DFT results

Crystal & Symmetry & Case & Functional & Remark & Result \\
\hline
Hg3ZnSe2Te2 & R3m & (11-20) surface, 4.4 Å film & HSE06 & - & CBM depth below vacuum 3.58 eV \\
H4MnPO5F & P-1 & neutral H vacancy (site 2 of 4), 24-atom cell & PBE0-1/3 & doubtful & calculated largest energy gap near the Fermi level 4.220 eV \\
InAlPAs & I212121 & neutral P vacancy, 32-atom cell & r²SCAN & doubtful: the moment doesn't fit the electron count, so bands are partly filled on this k-mesh & total spin magnetic moment of the cell 0.778 μB; largest local spin magnetic moment μ_spin 0.066 μB \\
CrMo₃ & P4/mmm & (110) slab, 8.7 Å thick layer & PET-OMat-S (machine-learned potential) & - & surface energy γ 2.74 J/m^2 \\
ThFe2Ge2 & I4/mmm & (101) surface, 7.5 Å film & GGA-PBEsol & - & density of states N(E) averaged over approximately EF ± 0.2 eV 0.909 states/eV per atom \\
GaRu₄Nb₃ & R3̄m & Pd substituting for Ru (next to 3 Ga, 5 Nb and 6 Ru), 25% Pd-doped & LDA & - & density of states N(E) averaged over approximately EF ± 0.4 eV 0.788 states/eV per atom \\
Pd₂Pt₉Sb & P4/mmm & Au substituting for Pd, 1 out of 8 & GGA-PBEsol & - & substitution energy E_sub 0.31 eV \\
AgNiMg₂ & P4/mmm & (110) slab, 15.2 Å thick layer & HSE06 & doubtful: it includes the strain energy of another functional's geometry & surface energy γ 1.06 J/m^2 \\